Calculated properties

According to r2SCAN meta-GGA, La2GeCN4F2 (C2/m) has a mean distance from C to its 2 nearest neighbours of 1.230 Å and a mean distance from Ge to its 2 nearest neighbours of 1.672 Å.